free-standing (111) slab of polar orthorhombic (Pca21) Hf<sub>0.5</sub>Zr<sub>0.5</sub>O<sub>2</sub> with 3 cation layers, 4 H<sub>2</sub>O adsorbed for every 45 Å² of each face, alternately stacked Hf and Zr planes, polar direction parallel to c; LDA on r2SCAN+rVV10 geometries (remark: the same calculation in r2SCAN+rVV10 missed its lab check; includes the effect of the field from its faces' net charge); E<sub>ads</sub> per H<sub>2</sub>O on the clean slab (negative if exothermic) -1.547 eV
a free-standing (111) film of 5 cation layers cut from polar orthorhombic (Pca21) ZrO2, polar axis c, with 2 H2O taken up on each face per 46 Å² cell; r2SCAN on r2SCAN+rVV10 geometries (remark: the same calculation in r2SCAN+rVV10 missed its lab check; includes the effect of the field from its faces' net charge; it may have no barrier to the lower form; only metastable); E<sub>ads</sub> per H<sub>2</sub>O on the clean slab (negative if exothermic) -1.328 eV
free-standing (001) slab of polar orthorhombic (Pca21) HfO<sub>2</sub> with 4 cation layers, spontaneous polarization along c, positive termination gains 1 F⁻ and negative termination has 1 O swapped for F, both per 26 Å²; PBEsol on r2SCAN+rVV10 geometries (remark: not checked against measurements; rough, as the bare film leaves this phase); surface charge-pair formation energy E<sub>f</sub> with respect to the clean film (per pair, HF in, H<sub>2</sub>O out, favorable if negative) -1.738 eV